Task: estimate the r2SCAN+rVV10 result for PoYb (space group Fm-3m).
Answer: mean Bader basin volume (Yb) 18.6 Å³ and mean Bader basin volume (Po) 47.1 Å³

Q: What does DFT-r2SCAN give for Ni5Zn (space group P-62m)?
A: The plasma frequency is 5.44 eV, the rms Fermi velocity is 3.03 ×10⁵ m/s, the resistivity times mean free path is 7.62 ×10⁻¹⁶ Ω m², the lowest plasma frequency is 5.05 eV, the highest plasma frequency is 5.63 eV and the resistivity times mean free path along best axis is 7.50 ×10⁻¹⁶ Ω m².

Q: What does DFT-r2SCAN give for Al2MnPd3 (space group P4/mmm)?
A: The shear modulus is 52.7 GPa, the Young's modulus is 142 GPa, the Poisson ratio is 0.35, the density is 8.18 g/cm³, the hydrostatic bulk modulus is 153 GPa and the universal anisotropy index is 2.5.

Task: estimate the DFT-r2SCAN result for BiCaNaO3 (space group C2/c).
Answer: distance to the next valence band 0.89 eV